Computed values

formula	space group	system	method	remark	defect formation energy relative to the lowest-energy C site at the Ni-rich limit where a native defect becomes spontaneous [eV]	defect formation energy relative to the lowest-energy C site at the Si-rich limit where a native defect becomes spontaneous [eV]	formation energy above that of the most favorable C site, for chemical potentials at the middle of their allowed range [eV]
Ni3Si	Pm-3m	C_i-Va_Ni pair	GGA-PBEsol	not checked against measurements	1.41	0.81	1.11